First-principles data

Q: What does QSGW give for the indium aluminum oxide InAlO3 in R3c ((10-10) in-plane biaxial strain of -3%)?
A: The calculated bandgap is 5.52 eV.

Q: What does r²SCANh give for IrAsTe in Pca21 (-0.75% uniaxial strain along [010])?
A: The calculated bandgap is 1.53 eV.

Task: estimate the DFT-PBEsol result for Sc6AsS4 in Cmcm.
Answer: calculated bandgap 0.00 eV

Q: What does vdW-DF2 give for C4H4N8O2 in P21/c (-1.2% uniaxial strain along [001])?
A: The calculated bandgap is 2.20 eV.

Q: What does DFT-HSE06 give for In in Pa-3?
A: The calculated bandgap is 0.00 eV.
In experiments on In (I4/mmm), the band gap is 0 eV (a metal, no gap).

Task: estimate the evGW0@r²SCAN result for MgZn5S4Te2 in R3.
Answer: calculated bandgap 2.88 eV

Task: estimate the DFT-HSE06 result for a 2D form of ordered Sn0.5Ge0.5S2 (fixed SnGeSe4 cell).
Answer: calculated bandgap 1.87 eV

Task: estimate the HISS result for the Pt-In-Pb compound Pt10InPb in Pmmm.
Answer: calculated bandgap 0.00 eV

Task: estimate the v2-sregTM result for the Pd-Au-Ag compound PdAu4Ag3 in I4/mmm ((001) biaxial strain, ε∥ = +2.4%, ε⊥ = 0).
Answer: calculated bandgap 0.00 eV

Q: What does DFT (LDA) give for zinc hexafluorozirconate (ZnZrF6) in P-31c (fixed ZnTiF6 cell)?
A: The calculated bandgap is 5.86 eV.

Q: What does GW (G0W0@PBE) give for CSe2 in Pa-3 (at 1 GPa)?
A: The calculated bandgap is 3.84 eV.

Task: estimate the TASK result for ordered Rb0.5K0.5CO in Cmcm.
Answer: calculated bandgap 4.98 eV

Q: What does DFT (LDA) give for the scandium aluminum phosphide ScAl2P6 in P6/mmm?
A: The calculated bandgap is 0.00 eV.

Q: What does WC give for MgGeZnSe3 in P3m1 (at 1 GPa) (remark: doubtful: the gap is so narrow that the bands may be crossed or inverted)?
A: The calculated bandgap is 0.14 eV.

Task: estimate the DFT-HSE06 result for the barium strontium iron selenide Ba3SrFe2Se9 in P3m1 (under 1.5 GPa pressure) (remark: not the ground state).
Answer: calculated bandgap 0.00 eV

Q: What does DSH give for C7H3F2N in P21/m (under 3 GPa pressure)?
A: The calculated bandgap is 5.78 eV.

Q: What does AM05 give for Cs4BiAsO5 in Cm (on the lattice of Cs4BiSbO5)?
A: The calculated bandgap is 2.61 eV.

Q: What does r²SCAN+D3(BJ) give for the titanium platinum selenide Ti2PtSe6 in C2/m (under 3 GPa pressure)?
A: The calculated bandgap is 0.00 eV.

Q: What does DFT-r2SCAN give for the tin zinc sulfide Sn3ZnS4 in R-3m?
A: The calculated bandgap is 0.00 eV.

Task: estimate the v2-sregTM result for the barium copper phosphide BaCu2P2 in I4/mmm ((100) in-plane biaxial strain of +3.6%).
Answer: calculated bandgap 0.00 eV

Task: estimate the DFT-HSE06 result for ZnPb3S3Se in Pmmm.
Answer: calculated bandgap 0.00 eV

Q: What does DFT-HSE06 give for Zr2NiGeSi in C2/m (-2.4% biaxial strain in the (001) plane)?
A: The calculated bandgap is 0.00 eV.

Task: estimate the DFT-r2SCAN result for BaMgYTaO6 in F-43m.
Answer: calculated bandgap 3.52 eV

Task: estimate the HSE12 result for Ti5Al2C3 MAX phase ((11-20) in-plane biaxial strain of -2%).
Answer: calculated bandgap 0.00 eV

Task: estimate the LC-ωPBE result for the lithium barium chromium oxide Li2BaCrO4 in I-42m.
Answer: calculated bandgap 9.14 eV

Task: estimate the rev-vdW-DF2 result for silicon diselenide (SiSe2) in Ibam (+0.75% [100] uniaxial strain) (remark: doubtful: it relaxed to a cell whose proportions differ from the given one's by over 8%).
Answer: calculated bandgap 1.43 eV
Measurements on unstrained SiSe2 (phase not stated) find a band gap of 2.4 eV.

Task: estimate the DFT-HSE06 result for Ti4Mo3 in Cm (at 15 GPa).
Answer: calculated bandgap 0.00 eV

Task: estimate the DFT-PBEsol result for pyrochlore Bi2Os2O7.
Answer: calculated bandgap 0.00 eV

Q: What does DFT-PBEsol give for the potassium lithium mercury arsenide KLiHgAs in R3m?
A: The calculated bandgap is 0.00 eV.

Task: estimate the sX-LDA result for CO2 in Fm-3m (at 4 GPa).
Answer: calculated bandgap 0.00 eV

Task: estimate the MS-PBEl result for rhombohedral BiAlO3 ((11-20) in-plane biaxial strain of +1%).
Answer: calculated bandgap 3.18 eV

Task: estimate the DFT-HSE06 result for the iron cobalt indium nitride FeCo2InN in P4/mmm.
Answer: calculated bandgap 0.00 eV